First-principles data

[HSE06] Bi2Eu3 (space group No. 167): net spin moment = 4.2 μB/atom
[r2SCAN] CeSF (space group P4/nmm), +1.5% biaxial strain in the (001) plane: net spin moment = 0.3 μB/atom